formula	symmetry	system	functional	remark	vertical photoionization energy (hole release from charge +3) [eV]
monoclinic hafnium oxide	P21/c, No. 14	iridium interstitial, spin state with total moment 0 μB for defect charge +3 and 1 μB for defect charge +2	HSE06	a lower electronic state was found; the host also self-traps holes; such energies were too low in their lab check	4.48